Simulation summary

r2SCAN+D3(BJ) run on C9H5N (space group P-1), +0.75% biaxial strain in the (001) plane finished: electron effective mass = 2.05 m_0